compound  space group  system  functional  remark  result
ordered PbS$_{0.25}$Te$_{0.75}$  C2/m  -  PET-OMAD-S (machine-learned potential)  -  mean atomic volume 31.4 A^3/atom
TiPt$_{3}$Si$_{6}$ (titanium platinum silicide)  P3m1  (11-20)-oriented surface, 7.6 Å slab  r²SCAN  -  average nearest-neighbor distance 2.403 Å; z$_{max}$ − z$_{min}$ of the slab's atomic positions 6.659 Å; shortest interatomic distance 2.342 Å
Ta-Pt compound Ta$_{8}$Pt  I4/mmm  -  GGA-PBEsol  -  softest optical mode frequency at q = 0 (negative if unstable) 94.72 cm⁻¹
GaAgSTe  Cc  -  HISS  -  theoretical energy gap 1.99 eV
Ni-Ag-Al compound NiAgAl$_{3}$  R3m  (11-20)-oriented surface, 7.1 Å slab  LDA  -  WF 4.29 eV
Ir-Rh-Zn-Al compound IrRhZnAl  F-43m  -  r²SCAN  -  ΔH$_{f}$ -0.77 eV per atom
Co-Ni compound Co$_{3}$Ni  P6$_{3}$/mmc  (10-10)-oriented surface, 8.5 Å slab  vdW-DF-cx  -  WF 4.99 eV
Pt2Pd4GeSi2  P1  Cu substituting for Pt (3-fold site), 1 in 6  GGA-PBEsol  -  substitutional energy 0.66 eV
MgYGe (magnesium yttrium germanide)  I4/mmm  Al-for-Ge substitution, 1 out of 10  GGA-PBEsol  -  mean density of states in a window of roughly ±0.4 eV centred on E$_{F}$ 0.402 states/eV per atom
TiAs2-type HfSb$_{2}$  -  (010)-oriented surface, 11.2 Å slab  HISS  -  theoretical energy gap 0.00 eV
Nb3WMo2  Cmmm  -  GGA-PBEsol  without LO-TO splitting  highest optical phonon frequency at Γ 263 cm⁻¹
ZnCu$_{2}$SiSe$_{2}$Te$_{2}$  Fmm2  -  BEEF-vdW  doubtful: the gap is so narrow that the bands may be crossed or inverted  theoretical energy gap 0.09 eV